[rev-vdW-DF2] Al(N(CH3)2)3 adsorbed on Al-terminated θ-CuAl2(001): zero-point energy change on adsorption = 0.05 eV, work function change on adsorption (one adsorbate per 1.83 nm²) = -0.52 eV, highest harmonic wavenumber of the adsorbate = 3026 cm-1
[rev-vdW-DF2] HCl on the Si-terminated IrSi(011) surface (axes b < a < c): zero-point energy change on adsorption = 0.02 eV, net Bader charge on the adsorbate = -0.10 e, work function change on adsorption (one adsorbate per 1.57 nm²) = 0.25 eV, highest harmonic wavenumber of the adsorbate = 2231 cm-1
[rev-vdW-DF2] CH3NH2 adsorbed on Al-terminated RuAl(100) (remark: the program warned about an electronic state): zero-point energy change on adsorption = 0.08 eV, net Bader charge on the adsorbate = -0.11 e, work function change on adsorption (one adsorbate per 1.07 nm²) = -0.77 eV, highest harmonic wavenumber of the adsorbate = 3371 cm-1
[rev-vdW-DF2] MoOI2 adsorbed on the (110) facet of Mo3Si with Si as the terminating layer: zero-point energy change on adsorption = 0.03 eV, net Bader charge on the adsorbate = -1.41 e, work function change on adsorption (one adsorbate per 1.35 nm²) = 0.22 eV, highest harmonic wavenumber of the adsorbate = 519 cm-1
[rev-vdW-DF2] adsorbed C2H4 on Mo(110): zero-point energy change on adsorption = -0.03 eV, net Bader charge on the adsorbate = -0.78 e, work function change on adsorption (one adsorbate per 1.12 nm²) = -0.37 eV, highest harmonic wavenumber of the adsorbate = 2987 cm-1
[rev-vdW-DF2] Al(acetylacetonato)(CH3)2 on a (111)-oriented Ni substrate, acac: acetylacetonate (remark: some starts fell apart, so it may be short-lived): zero-point energy change on adsorption = -0.05 eV, net Bader charge on the adsorbate = -0.61 e, work function change on adsorption (one adsorbate per 1.32 nm²) = -0.62 eV, highest harmonic wavenumber of the adsorbate = 3025 cm-1
[rev-vdW-DF2] adsorbed CH3CCH on Ru(10-11): zero-point energy change on adsorption = 0.03 eV, net Bader charge on the adsorbate = -0.52 e, work function change on adsorption (one adsorbate per 0.93 nm²) = -0.56 eV, highest harmonic wavenumber of the adsorbate = 2979 cm-1
[rev-vdW-DF2] SiF3CH3 adsorbed on Si-terminated NbSi2(10-12): zero-point energy change on adsorption = 0.01 eV, net Bader charge on the adsorbate = -0.06 e, work function change on adsorption (one adsorbate per 1.53 nm²) = -0.03 eV, highest harmonic wavenumber of the adsorbate = 3037 cm-1
[rev-vdW-DF2] cyclo-[C(CH2CH3)(SiH3)CHCHCHCH] on Si-terminated CoSi2(111): zero-point energy change on adsorption = 0.02 eV, net Bader charge on the adsorbate = 0.03 e, work function change on adsorption (one adsorbate per 1.12 nm²) = -0.45 eV, highest harmonic wavenumber of the adsorbate = 3130 cm-1
[rev-vdW-DF2] adsorbed TiF4 on Si/Ti-terminated Ti5Si3(0001) (remark: the program warned about an electronic state): zero-point energy change on adsorption = 0.01 eV, net Bader charge on the adsorbate = -1.05 e, work function change on adsorption (one adsorbate per 1.44 nm²) = 0.12 eV, highest harmonic wavenumber of the adsorbate = 696 cm-1
[rev-vdW-DF2] SiH3F adsorbed on Si-terminated tetragonal MoSi2(112): zero-point energy change on adsorption = 0.02 eV, net Bader charge on the adsorbate = -0.05 e, work function change on adsorption (one adsorbate per 1.24 nm²) = 0.32 eV, highest harmonic wavenumber of the adsorbate = 2179 cm-1
[rev-vdW-DF2] AlH3(N(CH3)3) adsorbed on Cu(111): zero-point energy change on adsorption = 0.03 eV, net Bader charge on the adsorbate = 0.32 e, work function change on adsorption (one adsorbate per 0.9 nm²) = -1.83 eV, highest harmonic wavenumber of the adsorbate = 3043 cm-1
[rev-vdW-DF2] AlH3 adsorbed on the (110) facet of Al3Ta with Al as the terminating layer: zero-point energy change on adsorption = 0.1 eV, net Bader charge on the adsorbate = -0.88 e, work function change on adsorption (one adsorbate per 1.4 nm²) = 0.25 eV, highest harmonic wavenumber of the adsorbate = 1845 cm-1
[rev-vdW-DF2] cyclo[CH2CH2CH2CH2CH2] adsorbed on N-terminated ε-TaN(10-11): zero-point energy change on adsorption = 0 eV, net Bader charge on the adsorbate = -0.04 e, work function change on adsorption (one adsorbate per 1.12 nm²) = -0.53 eV, highest harmonic wavenumber of the adsorbate = 3008 cm-1
[rev-vdW-DF2] SiH2Br2 adsorbed on Si-terminated HfSi(210) (axes b < c < a) (remark: some starts fell apart, so it may be short-lived): zero-point energy change on adsorption = -0.02 eV, net Bader charge on the adsorbate = -1.01 e, work function change on adsorption (one adsorbate per 1.07 nm²) = 0.27 eV, highest harmonic wavenumber of the adsorbate = 2148 cm-1
[rev-vdW-DF2] AlH(N(CH3)2)2 adsorbed on Al/Sc-terminated Al3Sc(111): zero-point energy change on adsorption = 0.04 eV, net Bader charge on the adsorbate = -0.48 e, work function change on adsorption (one adsorbate per 1.16 nm²) = -0.50 eV, highest harmonic wavenumber of the adsorbate = 2994 cm-1
[rev-vdW-DF2] CH3C(CH2)OH adsorbed on Rh(211): zero-point energy change on adsorption = 0.02 eV, net Bader charge on the adsorbate = 0.00 e, work function change on adsorption (one adsorbate per 1.07 nm²) = -0.60 eV, highest harmonic wavenumber of the adsorbate = 3471 cm-1
[rev-vdW-DF2] adsorbed NH3 on Ni/Si-terminated NiSi(111): zero-point energy change on adsorption = 0.11 eV, net Bader charge on the adsorbate = 0.00 e, work function change on adsorption (one adsorbate per 1.16 nm²) = -0.96 eV, highest harmonic wavenumber of the adsorbate = 3412 cm-1
[rev-vdW-DF2] H2O* on Si-terminated t-WSi2(112): zero-point energy change on adsorption = 0.08 eV, net Bader charge on the adsorbate = -0.02 e, work function change on adsorption (one adsorbate per 1.24 nm²) = -0.61 eV, highest harmonic wavenumber of the adsorbate = 3613 cm-1
[rev-vdW-DF2] SiCl3F adsorbed on Ni-terminated δ-Ni2Si(100) (axes b < a < c): zero-point energy change on adsorption = 0.02 eV, net Bader charge on the adsorbate = -0.01 e, work function change on adsorption (one adsorbate per 1.05 nm²) = -0.52 eV, highest harmonic wavenumber of the adsorbate = 897 cm-1
[rev-vdW-DF2] cyclo-[CH2CH2CH2CHCH] on Si-terminated Mo5Si3(110): zero-point energy change on adsorption = 0.04 eV, net Bader charge on the adsorbate = -1.16 e, work function change on adsorption (one adsorbate per 1.01 nm²) = -0.65 eV, highest harmonic wavenumber of the adsorbate = 2987 cm-1
[rev-vdW-DF2] adsorbed Al(CH3CH(CH2)CH3)2F on the Al–Ni-terminated (110) surface of NiAl: zero-point energy change on adsorption = -0.04 eV, net Bader charge on the adsorbate = -0.29 e, work function change on adsorption (one adsorbate per 1.64 nm²) = -0.12 eV, highest harmonic wavenumber of the adsorbate = 3014 cm-1
[rev-vdW-DF2] adsorbed SiF4 on Ir(111): zero-point energy change on adsorption = 0.02 eV, net Bader charge on the adsorbate = -0.05 e, work function change on adsorption (one adsorbate per 1.03 nm²) = -0.06 eV, highest harmonic wavenumber of the adsorbate = 983 cm-1
[rev-vdW-DF2] adsorbed AlH(CH3)2 on Al/Ir-terminated IrAl(110) (remark: a bond is so stretched that an adsorbate may be little more than its pieces): zero-point energy change on adsorption = 0.03 eV, net Bader charge on the adsorbate = 0.46 e, work function change on adsorption (one adsorbate per 1.02 nm²) = -0.07 eV, highest harmonic wavenumber of the adsorbate = 2983 cm-1